DFT results

Q: What does rev-vdW-DF2 give for the Pt(111) slab with a single Al-for-Pt substitution at 4.6 Å depth (remark: this method missed its lab check on pure metals)?
A: The Al-for-Pt substitution energy vs. solid aluminum and platinum is -2.85 eV.

Task: estimate the PBEsol at r2SCAN's lattice result for an oxygen–oxygen defect pair (O(i)–O(i)) in monoclinic zirconia (charge state +2, C1 symmetry).
Answer: mean distance from O to 2 O neighbours (for the defect's O with the shorter distance to its nearest O) 1.506 Å and bond length O-O (the 2nd shortest at the defect) 1.470 Å

Q: What does PBE0-D3(BJ)//ωB97X-D3(BJ) give for the gas-phase DI channel e⁻ + CrO2F → 2e⁻ + CrO2⁺ + F (remark: not checked against measurements; the double hybrid and the other functionals disagree)?
A: The thermochemical threshold at 0 K is 14.63 eV.

Task: estimate the r2SCAN-D4//ωB97X-D3(BJ) result for the formation of the RuCl4⁺/O⁻ ion pair in electron collisions with free RuOCl4 molecules (remark: not checked against measurements).
Answer: thermochemical threshold at 0 K 11.36 eV

Task: estimate the rev-vdW-DF2//r2SCAN+rVV10 result for the reaction Hf(MeCp)2Me(OMe) → Hf(MeCp)2(OMe)* + Me* (Hf(MeCp)2Me(OMe) = methoxo(methyl)bis(methylcyclopentadienyl)hafnium) at a full inhibitor layer of bis(dimethylamino)dimethylsilane (bound by SiMe2(NMe2)2 → SiC6H17N2* + ½ H2; 1.9 per nm²) on bare ruthenium(0001) (in-plane cell area 1.57 nm²) (remark: not checked against measurements; a product has no bond to the surface, and might desorb; the inhibitors move aside, over an unknown barrier).
Answer: energy change of reaction from isolated reactants to adsorbed products 0.43 eV

Q: What does r2SCAN give for a Ga atom (bonded to 4 O at 1.82 to 1.87 Å) (the higher in coupling of 2 such) in reduced-density amorphous InGaZnO4 (ρ = 4.75 g cm⁻³) (pristine, quenched model 5) (remark: such values missed their lab check; a learned potential made the glass)?
A: The C_Q(⁷¹Ga) is -5.2 MHz and the η_Q is 0.38.

Q: What does scalar-relativistic LDA give for the Nb + Os system (two neutral atoms in free space) (head-on impact, CM-frame energies, lowest electronic state obtained) (remark: not checked against measurements)?
A: The minimum internuclear distance at a collision energy of 300 eV is 0.940 angstrom, the minimum internuclear distance at a collision energy of 1000 eV is 0.713 angstrom and the minimum internuclear distance at a collision energy of 3000 eV is 0.524 angstrom.

Task: estimate the LDA result for a bilayer of α-In2Se3-type In2S3 (fourfold side up) on α-In2Se3-type In2S3 (fourfold side down) midway between AbBcA BaCcB and AbBcA CbAaC stacking (stacking notation starts at the bottom, capitals mark anions) (remark: not checked against measurements; a layer's own planes slip at some shifts, so it may keep its form only by symmetry).
Answer: energy difference relative to the AbBcA BaCcB stacking configuration 22.70 meV per unit cell and interlayer spacing d (between the facing atomic planes) 2.922 angstrom

Q: What does HISS give for an As dangling bond (backed by two Ga) near the interface of Al2O3 on As-terminated GaAs(001) (0.7 Å into the GaAs from interface 1, the upper As-terminated (001) face of GaAs against Al2O3, total charge 0, reaction: among the atoms of As• + H2O, a step that breaks O-H and forms As-H and Al-O) (remark: one path at one site in one model; a more direct path may be much lower; the reactants have a lower arrangement; not checked against measurements)?
A: The forward activation energy is 0.45 eV.

Q: What does r2SCAN on PBEsol geometries give for the amorphous phase of TaC (generated by melt quenching) (remark: some light atoms bonded to each other; a learned potential made the glass)?
A: The approximate Ta contribution to the projected density of states at the Fermi level is 86 % and the approximate C contribution to the projected density of states at the Fermi level is 14 %.

Task: estimate the transition-state theory on optB88-vdW//r2SCAN+rVV10 (no better than guessing on published processes) result for the initial uptake of (1-ethyl-1,4-cyclohexadiene)(ethylbenzene)ruthenium after the inhibitor bis(dimethylamino)dimethylsilane (100 Pa; a full layer wherever it stays) on pair of bare Ru(0001) and, as its reference, amorphous SiO2 with 4.1 OH/nm² (p_precursor = 10 Pa) (remark: r2SCAN+rVV10 missed its lab check on sticking probabilities; first steps on ideal surfaces, not a film's selectivity; one patch of a glass that a learned potential made; the reference surface relaxed to a lower form; the slab has a lower form; this approach missed its lab check on selectivity; uptake on Ru(0001) is rough; uptake on SiO2 is rough).
Answer: log10 of the uptake selectivity for Ru(0001) over SiO2 (ratio of rates) at 150 °C 0.8, log10 of the uptake selectivity for Ru(0001) over SiO2 (ratio of rates) at 250 °C 1.0 and log10 of the uptake selectivity for Ru(0001) over SiO2 (ratio of rates) at 350 °C 1.1

Q: What does LC-ωPBE-D3(BJ)/SMD//B3LYP-D4 give for H3PO4-induced splitting of InCl2(H2O)-NH2 (InN model cluster) at its In–N bond under aqueous conditions (3 additional explicit water molecules, 1 M etchant, pathway in which the metal first binds the incoming group) (remark: this method missed its lab check; the metal has fewer neighbors than in many solids, so may react far more easily than its film; the metal may hold too few waters; ωB97M-V's barriers on metals are below measured ones)?
A: The Gibbs free energy of activation ΔG‡ at 25 °C for the greatest climb from the reactants or any previously reached minimum is 68.8 kJ/mol and the log10 of the per-bond transition state theory rate in s⁻¹ at 25 °C in 1 M etchant is 0.7.

Q: What does RPBE//rev-vdW-DF2 give for the surface reaction CH3NH_ads → CH2NH_ads + H_ads on CoSi2(110), Co/Si termination?
A: The activation energy (E_a) relative to the adsorbed reactant state is 1.08 eV.

Q: What does r2SCAN+rVV10 give for Hf0.5Zr0.5O2:Si (Pca2₁, Si on 6.25% of cation sites) (lattice-matched to the polar phase's (001) plane under -2% biaxial strain, own minimum-energy orientation, cation disorder from a single Hf15Zr15Si2O64 SQS)?
A: The average Bader charge of Si is 3.29 e, the average Bader charge of Hf is 2.72 e, the average Bader charge of Zr is 2.69 e and the average Bader charge of O is -1.37 e.

Task: estimate the ωB97X-D3(BJ) result for the product complex of the gas-phase ligand exchange Al(CH3CH(CH3)O)(CH3)2 + Zn(C2H5)2 → Al(C2H5)(CH3)2 + Zn(CH3CH(CH3)O)(C2H5) (2S+1 = 1).
Answer: relative entropy at 298 K and 1 bar (vs. separated reactants) -210.8 J/(mol K), length of the additional C-Zn bond between the two reactants 2.17 angstrom, Mayer bond order of the additional C–Zn bond between the two reactants 0.54 and overall charge on the first reactant's atoms by Hirshfeld (stockholder) partitioning -0.05 e

Task: estimate the PBEsol result for a single Mo adatom on two layers of pseudomorphic Ta on Mo(110) (remark: the same calculation in r2SCAN+rVV10 missed its lab check on metal adatoms; the added element's arrangement is assumed).
Answer: adatom binding energy relative to the free atom (negative = bound) -5.359 eV